F⁻ attack on a Ge(SiH3)2F-SiH3 cluster representing SiGe with Ge–Si bond rupture in aqueous medium, with 3 extra water molecules treated explicitly, 1 mol L⁻¹ etchant, direct pathway involving no adduct | LC-ωPBE-D3(BJ)/SMD//B3LYP-D4 (remark: this method missed its lab check; the change with temperature is unreliable; ωB97M-V's barriers for Ge and SiGe are far above those from measured etch rates) | common logarithm of the transition-state theory (TST) rate per bond per second in 1 molar etchant at 80 °C: -12.8
H3O⁺-mediated hydrolysis of the Si–C bond of the SiC or SiCO model cluster Si(OH)3-C(SiH3)3 in water, explicit solvation by 3 further H2O, 1 mol dm⁻³ etchant, by an associative mechanism | r2SCAN-D4/SMD//B3LYP-D4 (remark: this method missed its lab check; the change with temperature is unreliable; probably too high, as the hydronium must stay beside the bond) | common logarithm of the transition-state theory (TST) rate per bond per second in 1 molar etchant at 80 °C: -12.8 | common logarithm of the transition-state theory (TST) rate per bond per second in 1 molar etchant at 160 °C: -10.0
Si–O bond cleavage in SiF3-OAs(OH)2 (a cluster model of As-doped oxide) by OH⁻ in aqueous solution, explicit solvation by 3 further H2O, 1 mol dm⁻³ etchant, by an associative mechanism | PBE0-D3(BJ)/SMD//B3LYP-D4 (remark: this method missed its lab check; the change with temperature is unreliable) | common logarithm of the transition-state theory (TST) rate per bond per second in 1 molar etchant at 80 °C: 3.7
Zr–O scission by 2 HF(aq) in the Zr(OH)3-OZr(OH)3 cluster representing ZrO2, via initial addition of the incoming ligand to the metal, 1 M etchant as a preformed complex, 3 added explicit waters | PBE0-D3(BJ)/SMD//B3LYP-D4 (remark: this method missed its lab check; the change with temperature is unreliable; the metal has fewer neighbors than in many solids, so may react far more easily than its film; the metal may hold too few waters; ωB97M-V's barriers on metals are below measured ones; forms with a further bridge, which can be much lower, were left out) | log10 of the reaction rate per bond in 1/s from the Eyring equation at 80 °C with the preassociated etchant complex at 1 M: 5.5
aqueous cleavage of the Si-N bond of Si(NH2)2F-NHSiH3 (a cluster model of silicon nitride) by NH2OH (by its O), explicit solvation by 3 further H2O, 1 mol dm⁻³ etchant, by an associative mechanism | LC-ωPBE-D3(BJ)/SMD//B3LYP-D4 (remark: this method missed its lab check; the change with temperature is unreliable; probably overstates the barrier, as another protonated group would leave first; ωB97M-V's Si-N barriers are far below those from measured etch rates) | common logarithm of the transition-state theory (TST) rate per bond per second in 1 molar etchant at 80 °C: 4.3
cleavage of the Ge–Ge bond in the Ge cluster model GeH(GeH3)(OH)-GeH3 by aqueous OH⁻, explicit solvation by 3 further H2O, 1 mol dm⁻³ etchant, by an associative mechanism | LC-ωPBE-D3(BJ)/SMD//B3LYP-D4 (remark: this method missed its lab check; the change with temperature is unreliable; ωB97M-V's barriers for Ge and SiGe are far above those from measured etch rates) | common logarithm of the transition-state theory (TST) rate per bond per second in 1 molar etchant at 80 °C: -2.0
Si–Ge bond oxidation reaction between SiH2(GeH3)-GeH3 (cluster representation of SiGe) and the aqueous H2O2/HF system, 3 extra waters included explicitly, relative to the preassociated etchant at 1 M, single-step oxidation path | PBE0-D3(BJ)/SMD//B3LYP-D4 (remark: this method missed its lab check; the change with temperature is unreliable; ωB97M-V's barriers for Ge and SiGe are far above those from measured etch rates) | log10 of the reaction rate per bond in 1/s from the Eyring equation at 80 °C with the preassociated etchant complex at 1 M: -5.3
splitting of the silicon model compound Si(SiH3)(OH)2-SiH3 at the Si-Si bond by the F⁻ anion in water, explicit solvation by 3 further H2O, 1 mol dm⁻³ etchant, by an associative mechanism | DLPNO-CCSD(T)/CBS//B3LYP-D4 plus ωB97M-V/SMD solvation (remark: this method missed its lab check; the change with temperature is unreliable) | common logarithm of the transition-state theory (TST) rate per bond per second in 1 molar etchant at 80 °C: 3.7
aqueous MoO2(OH)-OMoO2OH + HCl reaction (Mo–O cleavage, MoO3 cluster model), via initial addition of the incoming ligand to the metal, 1 M etchant as a preformed complex, 3 added explicit waters | PBE0-D3(BJ)/SMD//B3LYP-D4 (remark: this method missed its lab check; the change with temperature is unreliable; the metal has fewer neighbors than in many solids, so may react far more easily than its film; the metal may hold too few waters; ωB97M-V's barriers on metals are below measured ones; forms with a further bridge, which can be much lower, were left out) | log10 of the reaction rate per bond in 1/s from the Eyring equation at 80 °C with the preassociated etchant complex at 1 M: 0.4
F⁻-assisted hydrolysis of the Si–O bond in Si(OSiH3)(OH)2-OSiH3 (SiO2 cluster model) in aqueous solution, explicit solvation by 3 further H2O, 1 mol dm⁻³ etchant, by an associative mechanism | LC-ωPBE-D3(BJ)/SMD//B3LYP-D4 (remark: this method missed its lab check; the change with temperature is unreliable) | common logarithm of the transition-state theory (TST) rate per bond per second in 1 molar etchant at 80 °C: -0.4
reaction of H3O⁺(aq) with the low-k SiOCH model cluster Si(OSiH3)2(CH3)-OSiH3 that hydrolyzes the Si–O bond, explicit solvation by 3 further H2O, 1 mol dm⁻³ etchant, by an associative mechanism | PBE0-D3(BJ)/SMD//B3LYP-D4 (remark: this method missed its lab check; the change with temperature is unreliable; probably too high, as the hydronium must stay beside the bond) | common logarithm of the transition-state theory (TST) rate per bond per second in 1 molar etchant at 80 °C: -3.1 | common logarithm of the transition-state theory (TST) rate per bond per second in 1 molar etchant at 160 °C: -2.0
cleavage of the Ge–Ge bond in the Ge cluster model GeH(GeH3)2-GeH3 by aqueous HF2⁻, with 3 extra water molecules treated explicitly, 1 mol L⁻¹ etchant, direct pathway involving no adduct | LC-ωPBE-D3(BJ)/SMD//B3LYP-D4 (remark: this method missed its lab check; the change with temperature is unreliable; ωB97M-V's barriers for Ge and SiGe are far above those from measured etch rates) | common logarithm of the transition-state theory (TST) rate per bond per second in 1 molar etchant at 80 °C: -14.7